## Pt$_{3}$Si$_{4}$Zr$_{2}$ [P2$_{1}$/c]
DFT (r2SCAN) results
DOS near E$_{F}$ (about ±0.4 eV): 0.332 states/eV per atom

## Au5Zn2 [C2/c]
HSE12 results
DOS near E$_{F}$ (about ±0.4 eV): 0.202 states/eV per atom

## AlLa$_{2}$OSr [P4/mmm], neutral point defect La$_{\mathrm{i}}$, 30 atoms per supercell
r²SCAN+SOC results
DOS near E$_{F}$ (about ±0.4 eV): 0.583 states/eV per atom

## Au$_{6}$NbZn [P4/mmm]
DFT (PBEsol) results
DOS near E$_{F}$ (about ±0.4 eV): 0.819 states/eV per atom

## HfMoN$_{6}$Ti$_{4}$ [C2/m]
OFR2 results
DOS near E$_{F}$ (about ±0.4 eV): 0.411 states/eV per atom

## MgPd$_{9}$Ta$_{2}$ [P4/mmm], point defect Sc$_{\mathrm{Ta}}$, 1 out of 8
DFT (r2SCAN) results
remark: doubtful
DOS near E$_{F}$ (about ±0.4 eV): 0.171 states/eV per atom

## Mo$_{5}$NbW$_{4}$ [P4/mmm], neutral point defect V$_{\mathrm{Nb}}$, 40 atoms per supercell
r²SCAN+SOC results
DOS near E$_{F}$ (about ±0.4 eV): 0.576 states/eV per atom

## ordered Ta$_{0.5}$Nb$_{0.5}$Zn$_{3}$ [P4/mmm]
BEEF-vdW results
DOS near E$_{F}$ (about ±0.4 eV): 0.357 states/eV per atom

## PdNi3GeSi3 [R3], neutral Pd-on-Ni antisite, 32-atom cell
r²SCAN-L results
remark: doubtful: the average over energy may be far from the value at the Fermi level itself, and can even change the other way
DOS near E$_{F}$ (about ±0.4 eV): 0.393 states/eV per atom

## AgLa$_{4}$Pt$_{3}$ [Pmm2], point defect Pb$_{\mathrm{Ag}}$, 1 out of 4
r²SCAN+rVV10 results
DOS near E$_{F}$ (about ±0.4 eV): 0.732 states/eV per atom

## As$_{4}$CuZr$_{2}$ [P$\bar{4}$m2], neutral point defect As$_{\mathrm{Zr}}$, 28 atoms per supercell
r²SCAN+SOC results
DOS near E$_{F}$ (about ±0.4 eV): 0.244 states/eV per atom

## AuGaZr [P3m1]
r²SCAN+SOC results
DOS near E$_{F}$ (about ±0.4 eV): 0.286 states/eV per atom

## Hf2NbTe6 [C2/m]
HSE06+D3(BJ) results
DOS near E$_{F}$ (about ±0.4 eV): 0.379 states/eV per atom

## Au$_{7}$Ca$_{3}$Pd$_{2}$ [C2/m], point defect Na$_{\mathrm{Ca}}$ (20-fold site), 1 out of 9
BEEF-vdW results
DOS near E$_{F}$ (about ±0.4 eV): 0.370 states/eV per atom

## Hf$_{3}$Se [Cmcm], point defect Nb$_{\mathrm{Hf}}$ (15-fold site), 1 out of 18
DFT (r2SCAN) results
DOS near E$_{F}$ (about ±0.4 eV): 0.622 states/eV per atom

## Ag$_{9}$Au$_{2}$Pt$_{16}$ [Cm], intermediate pair configuration
hybrid DFT (HSE06) results
DOS near E$_{F}$ (about ±0.4 eV): 0.596 states/eV per atom

## ordered Ba$_{0.75}$Ca$_{0.25}$Mg [P4/mmm], point defect Mn$_{\mathrm{Mg}}$ (9-fold site), 1 out of 16
DFT (PBEsol) results
DOS near E$_{F}$ (about ±0.4 eV): 0.982 states/eV per atom
spin polarization near the Fermi level: -4.96 %
net spin magnetic moment per cell: 4.504 μ_B
maximum local spin moment: 4.404 μ_B

## CoGeIrMn [F$\bar{4}$3m], point defect Ag$_{\mathrm{Ir}}$, 1 out of 8
DFT (r2SCAN) results
DOS near E$_{F}$ (about ±0.4 eV): 0.256 states/eV per atom
spin polarization near the Fermi level: 75.51 %
net spin magnetic moment per cell: 42.05 μ_B
maximum local spin moment: 3.663 μ_B

## Co$_{6}$Ir [P$\bar{6}$m2]
hybrid DFT (HSE06) results
DOS near E$_{F}$ (about ±0.4 eV): 0.416 states/eV per atom
spin polarization near the Fermi level: -24.05 %
maximum local spin moment: 2.119 μ_B

## Ba3Mg2Zn [P4/mmm], Cd substituting for Zn, 1 in 4
hybrid DFT (HSE06) results
DOS near E$_{F}$ (about ±0.4 eV): 0.787 states/eV per atom

## NbSn4S6Se4 [P3m1]
rev-vdW-DF2 results
DOS near E$_{F}$ (about ±0.4 eV): 0.198 states/eV per atom

## AlMgY$_{4}$Zn$_{2}$ [R$\bar{3}$m], point defect La$_{\mathrm{Y}}$ (14-fold site), 1 out of 16
DFT (PBEsol) results
DOS near E$_{F}$ (about ±0.4 eV): 0.875 states/eV per atom

## tungsten (W), point defect La$_{\mathrm{W}}$, 6.25% La doping
DFT (PBEsol) results
DOS near E$_{F}$ (about ±0.4 eV): 0.541 states/eV per atom

## CaGaZn$_{3}$ [I4mm]
r²SCAN+SOC results
DOS near E$_{F}$ (about ±0.4 eV): 0.377 states/eV per atom

## La2Pd4As3Te [P-4m2]
mBEEF results
DOS near E$_{F}$ (about ±0.4 eV): 0.452 states/eV per atom

## B2 W$_{0.5}$Mo$_{0.5}$
TM results
DOS near E$_{F}$ (about ±0.4 eV): 0.541 states/eV per atom

## Ti2NbSn [P4/mmm], neutral Ti-on-Sn antisite, 32-atom cell
r²SCAN+SOC results
DOS near E$_{F}$ (about ±0.4 eV): 0.935 states/eV per atom

## Al$_{3}$Pt [Cmcm]
hybrid DFT (HSE06) results
DOS near E$_{F}$ (about ±0.4 eV): 0.231 states/eV per atom

## AlPt$_{4}$Sr$_{2}$Zn$_{3}$ [P$\bar{4}$m2], point defect Cu$_{\mathrm{Pt}}$ (site 2 of 3), 5% Cu doping
hybrid DFT (HSE06) results
DOS near E$_{F}$ (about ±0.4 eV): 0.292 states/eV per atom

## Zr2Al3 [Fdd2], Ni substituting for Al (10-fold site), 1 in 18
DFT (PBEsol) results
DOS near E$_{F}$ (about ±0.4 eV): 0.644 states/eV per atom

## Pt2Se3Te [P3m1], neutral Pt-on-Te antisite (site 2 of 2), 36-atom cell
r²SCAN+SOC results
remark: doubtful: the average over energy may be far from the value at the Fermi level itself, and can even change the other way
DOS near E$_{F}$ (about ±0.4 eV): 0.249 states/eV per atom

## CaCu$_{2}$Ge$_{2}$Sc [P$\bar{3}$m1]
WC results
DOS near E$_{F}$ (about ±0.4 eV): 0.371 states/eV per atom